low-density a-InGaZnO4 model with ρ = 5.53 g·cm⁻³, O atom (bonded to 2 In, 1 Ga and 1 Zn; 3.95 Å from the defect) at an O vacancy (charge 0; the missing O was bonded to 1 In, 1 Ga and 2 Zn; nearest metals In at 1.9 Å, Zn at 2.0 Å, Zn at 2.2 Å, Ga at 2.3 Å and Zn at 3.6 Å)
functional: LAK on r²SCAN geometries
remark: such values missed their lab check; a learned potential made the glass
quadrupole coupling C_Q of ¹⁷O: 3.29 MHz

amorphous In-Ga-Zn oxide (In:Ga:Zn = 10:1:1), O atom (bonded to 3 In and 1 Ga at 1.95 to 2.64 Å), defect-free, quenched sample 3
functional: r²SCAN
remark: such values missed their lab check; a learned potential made the glass
quadrupole coupling C_Q of ¹⁷O: 3.60 MHz
field-gradient asymmetry η: 0.14

amorphous mixed oxide of indium, gallium and zinc in the atomic proportions 2:1:1, O atom (bonded to 3 In and 1 Ga at 1.92 to 2.42 Å), quenched structure 2, no defects
functional: r²SCAN
remark: such values missed their lab check; a learned potential made the glass
quadrupole coupling C_Q of ¹⁷O: 1.36 MHz
field-gradient asymmetry η: 0.85

amorphous In-Ga-Zn oxide (In:Ga:Zn = 2:2:1), O atom (bonded to 1 In and 2 Ga; 3.94 Å from the defect) at interstitial H (charge -1; as H on metal; nearest metals Ga at 1.5 Å, Ga at 2.5 Å, In at 2.6 Å, In at 3.0 Å and In at 3.1 Å)
functional: r²SCAN
remark: such values missed their lab check; a learned potential made the glass; usually not the lowest form at this charge; includes a lasting rearrangement of the glass
quadrupole coupling C_Q of ¹⁷O: 3.15 MHz
field-gradient asymmetry η: 0.69

amorphous mixed oxide of indium, gallium and zinc in the atomic proportions 1:1:2, O atom (bonded to 1 In and 3 Zn; 3.88 Å from the defect) at interstitial H (charge +1; as a hydroxyl; nearest metals Zn at 2.6 Å, In at 2.6 Å, In at 2.8 Å, Zn at 2.8 Å and Ga at 3.0 Å)
functional: r²SCAN
remark: such values missed their lab check; a learned potential made the glass
quadrupole coupling C_Q of ¹⁷O: -1.54 MHz
field-gradient asymmetry η: 0.34

amorphous mixed oxide of indium, gallium and zinc in the atomic proportions 1:3:2, O atom (bonded to 2 Ga and 1 Zn; 2.96 Å from the defect) at interstitial H (charge +1; as a hydroxyl; nearest metals Ga at 2.5 Å, Ga at 2.6 Å, In at 2.9 Å, In at 3.3 Å and Zn at 3.5 Å)
functional: LAK on r²SCAN geometries
remark: such values missed their lab check; a learned potential made the glass; the sign means little, as η is near 1
quadrupole coupling C_Q of ¹⁷O: 4.49 MHz

amorphous In-Ga oxide (In:Ga = 1:1), O atom (bonded to 1 In and 2 Ga; 3.14 Å from the defect) at an O vacancy (charge 0; the missing O was bonded to 2 In and 1 Ga; nearest metals In at 1.8 Å, In at 2.3 Å, Ga at 3.0 Å, Ga at 3.1 Å and Ga at 3.3 Å)
functional: LAK on r²SCAN geometries
remark: such values missed their lab check; a learned potential made the glass
quadrupole coupling C_Q of ¹⁷O: 5.09 MHz

amorphous mixed oxide of indium, gallium and zinc in the atomic proportions 1:1:4, O atom (bonded to 2 In and 1 Zn; 3.05 Å from the defect) at an O vacancy holding two H (charge 0; as two H on metals; the missing O was bonded to 1 In and 3 Zn; nearest metals Zn at 1.9 Å, Zn at 2.1 Å, Zn at 2.3 Å, In at 2.6 Å and Zn at 3.1 Å)
functional: HSE06 on r²SCAN geometries
remark: such values missed their lab check; a learned potential made the glass
quadrupole coupling C_Q of ¹⁷O: 5.66 MHz

indium zinc oxide (amorphous, 1 In per 3 Zn), O atom (neighbours Zn at 1.93 Å (which has 4 O), Zn at 1.98 Å (4 O), Zn at 2.05 Å (4 O), In at 2.22 Å (6 O); 2.14 Å from the defect) at an O vacancy (charge +2; the missing O was bonded to 3 In and 1 Zn; nearest metals Zn at 1.7 Å, In at 2.6 Å, In at 2.7 Å, In at 2.8 Å and Zn at 3.2 Å)
functional: r²SCAN
remark: such values missed their lab check; a learned potential made the glass; includes a lasting rearrangement of the glass
quadrupole coupling C_Q of ¹⁷O: 2.01 MHz
field-gradient asymmetry η: 0.34

amorphous mixed oxide of indium, gallium and zinc in the atomic proportions 1:4:1, O atom (bonded to 3 Ga; 2.97 Å from the defect) at interstitial H (charge +1; as a hydroxyl; nearest metals Ga at 2.4 Å, Ga at 2.6 Å, In at 2.6 Å, Ga at 2.8 Å and Ga at 2.9 Å)
functional: r²SCAN
remark: such values missed their lab check; a learned potential made the glass; includes a lasting rearrangement of the glass
quadrupole coupling C_Q of ¹⁷O: 4.76 MHz
field-gradient asymmetry η: 0.43

amorphous mixed oxide of indium, gallium and zinc in the atomic proportions 4:2:3, O atom (bonded to 1 In and 3 Zn at 2.00 to 2.21 Å), quenched structure 2, no defects
functional: r²SCAN
remark: such values missed their lab check; a learned potential made the glass
quadrupole coupling C_Q of ¹⁷O: -3.24 MHz
field-gradient asymmetry η: 0.42

indium zinc oxide (amorphous, 1 In per 1 Zn), O atom (bonded to 4 Zn; 3.82 Å from the defect) at interstitial H (charge +1; as a hydroxyl; nearest metals Zn at 2.2 Å, Zn at 2.3 Å, In at 2.4 Å, Zn at 2.8 Å and In at 2.9 Å)
functional: LAK on r²SCAN geometries
remark: such values missed their lab check; a learned potential made the glass
quadrupole coupling C_Q of ¹⁷O: 2.62 MHz

amorphous mixed oxide of indium, gallium and zinc in the atomic proportions 1:2:1, O atom (bonded to 1 In, 1 Ga and 1 Zn at 1.79 to 2.11 Å), quenched structure 4, no defects
functional: r²SCAN with semicore states
remark: such values missed their lab check; a learned potential made the glass
quadrupole coupling C_Q of ¹⁷O: 4.82 MHz

amorphous Ga2O3, O atom (bonded to 3 Ga; 3.35 Å from the defect) at interstitial H (charge +1; as a hydroxyl; nearest metals Ga at 2.3 Å, Ga at 2.4 Å, Ga at 2.5 Å, Ga at 2.7 Å and Ga at 3.1 Å)
functional: LAK on r²SCAN geometries
remark: such values missed their lab check; a learned potential made the glass
quadrupole coupling C_Q of ¹⁷O: 5.20 MHz

amorphous mixed oxide of indium, gallium and zinc in the atomic proportions 1:3:6, O atom (bonded to 1 Ga and 3 Zn; 3.55 Å from the defect) at an O vacancy (charge +2; the missing O was bonded to 1 In and 3 Zn; nearest metals Zn at 2.2 Å, In at 2.4 Å, Zn at 2.8 Å, Ga at 3.0 Å and Zn at 3.0 Å)
functional: LAK on r²SCAN geometries
remark: such values missed their lab check; a learned potential made the glass
quadrupole coupling C_Q of ¹⁷O: 2.09 MHz

amorphous In2O3, O atom (bonded to 4 In; to 3 In without the defect; 2.99 Å from the defect) at interstitial H (charge -1; as a hydroxyl; nearest metals In at 2.6 Å, In at 2.7 Å, In at 2.7 Å, In at 3.2 Å and In at 3.2 Å)
functional: HSE06 on r²SCAN geometries
remark: such values missed their lab check; a learned potential made the glass; it may ionize in a larger cell; metals trap two of the electrons, and in HSE06 such forms are almost never as stable as charge +1; includes a lasting rearrangement of the glass
quadrupole coupling C_Q of ¹⁷O: -2.47 MHz

amorphous mixed oxide of indium, gallium and zinc in the atomic proportions 3:1:1, O atom (bonded to 3 In and 1 Zn; 2.91 Å from the defect) at an O vacancy (charge 0; the missing O was bonded to 4 In; nearest metals In at 1.9 Å, In at 2.0 Å, In at 2.6 Å, In at 2.6 Å and In at 3.6 Å)
functional: HSE06 on r²SCAN geometries
remark: such values missed their lab check; a learned potential made the glass
quadrupole coupling C_Q of ¹⁷O: 1.34 MHz

amorphous In-Ga-Zn oxide (In:Ga:Zn = 5:1:3), O atom (bonded to 2 In and 1 Ga at 1.82 to 2.13 Å), defect-free, quenched sample 4
functional: LAK on r²SCAN geometries
remark: such values missed their lab check; a learned potential made the glass
quadrupole coupling C_Q of ¹⁷O: 5.11 MHz

amorphous mixed oxide of indium, gallium and zinc in the atomic proportions 2:1:3, O atom (bonded to 1 In, 1 Ga and 1 Zn; 3.61 Å from the defect) at interstitial H (charge +1; as a hydroxyl; nearest metals Zn at 2.3 Å, In at 2.3 Å, Zn at 2.4 Å, Ga at 2.7 Å and Zn at 3.0 Å)
functional: HSE06 on r²SCAN geometries
remark: such values missed their lab check; a learned potential made the glass
quadrupole coupling C_Q of ¹⁷O: 4.41 MHz

amorphous mixed oxide of indium, gallium and zinc in the atomic proportions 3:1:2, O atom (bonded to 2 In and 2 Zn; 3.69 Å from the defect) at an O vacancy (charge +2; the missing O was bonded to 2 In, 1 Ga and 1 Zn; nearest metals In at 2.1 Å, In at 2.3 Å, Ga at 2.4 Å, Zn at 2.9 Å and Ga at 3.3 Å)
functional: HSE06 on r²SCAN geometries
remark: such values missed their lab check; a learned potential made the glass; includes a lasting rearrangement of the glass
quadrupole coupling C_Q of ¹⁷O: 2.41 MHz

amorphous mixed oxide of indium, gallium and zinc in the atomic proportions 5:1:6, O atom (bonded to 2 In, 1 Ga and 1 Zn at 1.84 to 2.27 Å), quenched structure 3, no defects
functional: r²SCAN
remark: such values missed their lab check; a learned potential made the glass
quadrupole coupling C_Q of ¹⁷O: 2.54 MHz
field-gradient asymmetry η: 0.63

amorphous mixed oxide of indium, gallium and zinc in the atomic proportions 4:1:1, O atom (bonded to 2 In and 1 Ga at 1.82 to 2.30 Å), quenched structure 3, no defects
functional: LAK on r²SCAN geometries
remark: such values missed their lab check; a learned potential made the glass
quadrupole coupling C_Q of ¹⁷O: 4.23 MHz

gallium zinc oxide (amorphous, 1 Ga per 2 Zn), O atom (bonded to 2 Ga and 1 Zn at 1.80 to 2.30 Å), quenched structure 1, no defects
functional: LAK on r²SCAN geometries
remark: such values missed their lab check; a learned potential made the glass
quadrupole coupling C_Q of ¹⁷O: -4.24 MHz

indium gallium oxide (amorphous, 3 In per 1 Ga), O atom (bonded to 4 In; 2.66 Å from the defect) at an O vacancy holding one H (charge +1; as H on metal; the missing O was bonded to 3 In; nearest metals In at 2.0 Å, In at 2.1 Å, In at 2.2 Å, In at 3.7 Å and In at 3.7 Å)
functional: HSE06 on r²SCAN geometries
remark: such values missed their lab check; a learned potential made the glass
quadrupole coupling C_Q of ¹⁷O: -2.63 MHz

gallium zinc oxide (amorphous, 1 Ga per 5 Zn), O atom (bonded to 4 Zn; 2.73 Å from the defect) at interstitial H (charge +1; as a hydroxyl; nearest metals Zn at 2.4 Å, Zn at 2.6 Å, Zn at 2.6 Å, Zn at 2.6 Å and Zn at 2.7 Å)
functional: LAK on r²SCAN geometries
remark: such values missed their lab check; a learned potential made the glass; the sign means little, as η is near 1
quadrupole coupling C_Q of ¹⁷O: -1.33 MHz